Simulation summary

A (010) film of Sc₂ZrNiAu₂Al₃ (film thickness ca. 12 Å, Miller–Bravais indices {10-10} in the underlying hexagonal lattice) was studied in hybrid DFT (HSE06), where its calculated band gap equals 0.00 eV.
Within DFT (r2SCAN), Ca4PtAu (P4/mmm) is found to have a lattice constant a of 4.985 Å, a lattice constant c of 7.092 Å, a density of 5.206 g/cm³, a mean distance to the nearest neighbour of 3.037 Å and a shortest distance between two atoms of 3.026 Å.
Within hybrid DFT (HSE06), the (112̄0) face of PtNi₃ (No. 166) (t_film = 5.2 Å) is found to have a calculated band gap of 0.00 eV.
Within PBEsol+SOC, a neutral Cu interstitial in Mn2ZnO6 (P-31m) (27-atom cell) (remark: doubtful) is found to have a density of states within about 0.4 eV of the Fermi level of 0.381 states/eV per atom, a net spin moment of the cell of 13.01 μB, a largest spin moment on one atom of 2.438 μB and a largest orbital moment on one atom, in size of 0.050 μB.
The (101) face of Mg₂La₃In (No. 123) (t_film = 14.8 Å) was studied in hybrid DFT (HSE06), where its density of states within about 0.2 eV of the Fermi level equals 0.807 states/eV per atom.
Zr-site Sc in a sheet of ZrSnSe₄ (1 of 4 replaced) was studied in hybrid DFT (HSE06) (remark: doubtful), where its work function equals 6.68 eV.
A neutral W vacancy (next to 4 Ta and 4 W) in TiTaW2 (F-43m) (32-atom cell, from the pure elements) was studied in hybrid DFT (HSE06) (remark: doubtful: it includes the strain energy of another functional's geometry), where its defect formation energy equals 3.65 eV.
Within DFT (LDA), the (100) face of Mo₅Ag (No. 12) (t_film = 7.7 Å) (remark: doubtful: it includes the strain energy of another functional's geometry) is found to have a surface energy of 3.03 J/m².
The (111) face of BaBi₃ (No. 221) (t_film = 5.8 Å) was studied in DFT (r2SCAN), where its mean distance to the nearest neighbour equals 3.259 Å, its distance between the film's outermost nuclei equals 3.552 Å and its shortest distance between two atoms equals 3.135 Å.
Cu-site Ga (site 1 of 2) in CuPtF₆ (No. 2) (1 of 6 replaced) was studied in DFT (r2SCAN), where its net spin moment of the cell equals 4 μB and its largest spin moment on one atom equals 0.704 μB.
Al-site Ga (site 2 of 3) in TaIr₄Al₅ (No. 123) (1 of 20 replaced) was studied in MS-B86bl (remark: doubtful: it includes the strain energy of another functional's geometry), where its substitution energy equals 0.60 eV.
Within DFT (r2SCAN), Ta-site Pt (site 3 of 3) in 4H(a)-TaSe₂ (Pt doping level: 25%) is found to have a density of states within about 0.4 eV of the Fermi level of 0.605 states/eV per atom.